Calculations on [Hf(CO3)(OH)2(H2O)3](aq) (pentagonal bipyramidal, singlet, ligand bound by 2 O; ligand, in any protonation state: carbonate) with B3LYP-D4/C-PCM with no outer waters yield a minimum Hf–O_ligand bond length of 2.168 Å, a longest bond length from Hf to the ligand's O of 2.173 Å, a Hf–O(hydroxide) bond distance of 2.012 Å, a minimum Hf–O(H2O) bond distance of 2.277 Å and a longest Hf–OH2 bond length of 2.342 Å.